compound  symmetry  system  theory  E_form [eV]
Hf3Zr2S8Te2  P-3m1  neutral S vacancy (site 1 of 4), 45-atom cell, from the pure elements  rVV10  3.8